First-principles data

SevenNet-0 (machine-learned potential) gives a neutral P vacancy (site 3 of 3) in AsP₃ [R3m] (in the arsenic-rich limit, using a cell of 64 atoms) (remark: doubtful: it includes the strain energy of another functional's geometry) a formation energy of 0.9 eV.
r²SCAN predicts that a neutral C-on-S antisite (next to 6 Sc) in YSc3C2S2 [P3m1] (32-atom cell, from the pure elements) has a formation energy of 6.5 eV.
HSE06 predicts that a neutral Mg interstitial in BaMg4In8 [C2/m] (26-atom cell, from the pure elements) (remark: doubtful: it includes the strain energy of another functional's geometry) has a formation energy of 1.0 eV.
r²SCAN predicts that a neutral Ni self-interstitial in Ni₆SrP₂ [P4/mmm] (36-atom host supercell, chemical potentials taken from the elemental phases) has a formation energy of 1.5 eV.
r2SCAN-L gives a neutral Ca antisite on the Sr site in ordered Sr₀.₅Ca₀.₅IrSi [P4mm] (24-atom host supercell, chemical potentials taken from the elemental phases) (remark: doubtful: it includes the strain energy of another functional's geometry) a formation energy of 0.0 eV.
HSE06 gives a neutral Rh antisite on the Ir site in Sn₃RhIr₂Mg₃ [P-62m] (27-atom host supercell, chemical potentials taken from the elemental phases) (remark: doubtful: it includes the strain energy of another functional's geometry) a formation energy of -0.4 eV.
HSE06 predicts that a neutral Si antisite on the W site in WTiSi [Pnma] (24-atom host supercell, chemical potentials taken from the elemental phases) (remark: doubtful: it includes the strain energy of another functional's geometry) has a formation energy of 1.4 eV.
r²SCAN gives a neutral Al vacancy (site 3 of 3) in Al₃Ga₃ScN₇ [Cm] (42-atom host supercell, chemical potentials taken from the elemental phases) a formation energy of 9.3 eV.
SevenNet-0 (machine-learned potential) predicts that a neutral Sc vacancy (next to 4 Hf and 8 Zr) in ordered ScHf₀.₅Zr₂Ti₀.₅ [P4/mmm] (32-atom host supercell, chemical potentials taken from the elemental phases) has a formation energy of 1.8 eV.
PET-MAD-S 1.6 (machine-learned potential) predicts that a neutral Ba vacancy in Ba2Ag3In4Ga [P-4m2] (30-atom cell, from the pure elements) has a formation energy of 3.5 eV.
N12 gives a neutral Te antisite on the Se site (site 1 of 2) in PtSeTe [P-3m1] (36-atom host supercell, chemical potentials taken from the elemental phases) (remark: doubtful: it includes the strain energy of another functional's geometry) a formation energy of 0.0 eV.
r²SCAN gives a neutral Ta vacancy (4-fold site) in IrTa₄C₂ [Cmcm] (42-atom host supercell, chemical potentials taken from the elemental phases) a formation energy of 4.6 eV.
r²SCAN gives a neutral O vacancy (next to 1 Ge and 2 Sn) in Sn₂HfGeO₈ [P-4m2] (24-atom host supercell, chemical potentials taken from the elemental phases) a formation energy of 4.4 eV.
PET-OMat-S (machine-learned potential) gives a neutral Fe vacancy (14-fold site) in Fe6Al2B [P-62m] (27-atom cell, from the pure elements) a formation energy of 2.0 eV.
BEEF-vdW gives a neutral Pb vacancy (site 2 of 2) in LiFePb2O6 [R3] (40-atom cell, from the pure elements) (remark: doubtful: it includes the strain energy of another functional's geometry) a formation energy of 3.1 eV.
HSE06+D3(BJ) gives a neutral Te-on-Se antisite (next to 3 Hf) in HfZrSe2Te2 [P-3m1] (48-atom cell, from the pure elements) (remark: doubtful: it includes the strain energy of another functional's geometry) a formation energy of 0.7 eV.
vdW-DF-cx predicts that a neutral Sc antisite on the Y site (site 1 of 2) in In₃Sc₂Y₂N₇ [R3m] (42-atom host supercell, chemical potentials taken from the elemental phases) (remark: doubtful: it includes the strain energy of another functional's geometry) has a formation energy of -0.2 eV.
r2SCAN+SOC predicts that a neutral Sr vacancy (site 3 of 3) in ordered Ba₀.₅Sr₁.₅Zn [C2/m] (36-atom host supercell, chemical potentials taken from the elemental phases) (remark: doubtful: it includes the strain energy of another functional's geometry) has a formation energy of 1.2 eV.
r²SCAN gives a neutral Ge vacancy (site 3 of 5) in Si₈CGe₇ [Pmm2] (32-atom host supercell, chemical potentials taken from the elemental phases) a formation energy of 3.0 eV.
r2SCAN+rVV10 gives a neutral Cr self-interstitial in CrTlC₂O₆ [R-3] (30-atom host supercell, chemical potentials taken from the elemental phases) a formation energy of 2.7 eV.
r²SCAN gives a neutral Cu vacancy (next to 8 Pt and 4 Ru) in RuPt4Cu2Al [P4/mmm] (32-atom cell, from the pure elements) a formation energy of 1.4 eV.
vdW-DF3-opt1 predicts that a neutral Sr vacancy in SrAu3Ge [C2/m] (30-atom cell, from the pure elements) (remark: doubtful: it includes the strain energy of another functional's geometry) has a formation energy of 3.6 eV.
PET-OMat-S (machine-learned potential) gives a neutral Se antisite on the Bi site in BiNiSe [P2₁3] (24-atom host supercell, chemical potentials taken from the elemental phases) a formation energy of 0.2 eV.
BEEF-vdW predicts that a neutral Ca vacancy in ordered Sr₀.₅Ca₀.₅Ag [Pmma] (32-atom host supercell, chemical potentials taken from the elemental phases) (remark: doubtful: it includes the strain energy of another functional's geometry) has a formation energy of 1.6 eV.
LDA gives a neutral Te vacancy (site 4 of 5) in Mg2Zn4SeTe5 [P3m1] (36-atom cell, from the pure elements) (remark: doubtful: it includes the strain energy of another functional's geometry) a formation energy of 4.0 eV.
GGA-PBEsol predicts that a neutral Ca interstitial in Ca3Au2Ga7 [C2/m] (36-atom cell, from the pure elements) has a formation energy of 1.5 eV.
SevenNet-l3i5 (machine-learned potential) gives a neutral I antisite on the Te site in K₂TeBr₄I₂ [I4/m] (36-atom host supercell, chemical potentials taken from the elemental phases) a formation energy of 1.9 eV.
HSE06 gives a neutral vanadium vacancy in Al₃VZr₂ [R-3m] (24-atom host supercell, chemical potentials taken from the elemental phases) (remark: doubtful: it includes the strain energy of another functional's geometry) a formation energy of 1.9 eV.
r2SCAN+SOC predicts that a neutral Ni vacancy in NiIr₂ [Pnma] (in the iridium-rich limit, using a cell of 24 atoms) (remark: doubtful: it includes the strain energy of another functional's geometry) has a formation energy of 1.7 eV.
rMS-RPBEl predicts that a neutral O interstitial in Sr2Ir2CuSi3 [Amm2] (32-atom cell, from the pure elements) (remark: doubtful: it includes the strain energy of another functional's geometry) has a formation energy of -2.9 eV.
r²SCAN gives a neutral Sb vacancy in AgAuSb [F-43m] (24-atom host supercell, chemical potentials taken from the elemental phases) a formation energy of 1.6 eV.
r²SCAN predicts that a neutral Zn antisite on the Cd site (site 3 of 6) in ordered Cd₀.₇₅Zn₀.₂₅S₀.₁₂₅Se₀.₈₇₅ [P3m1] (48-atom host supercell, chemical potentials taken from the elemental phases) has a formation energy of -0.2 eV.